Q: What does r2SCAN give for Ni9Si (space group No. 65)?
A: The largest site-resolved magnetic moment is 0.84 μ_B, the spontaneous magnetization is 0.57 T, the Fermi-level spin polarization magnitude is 65 % and the energetic preference for ferromagnetism over the lowest-lying alternative ordering is 5 meV per magnetic atom.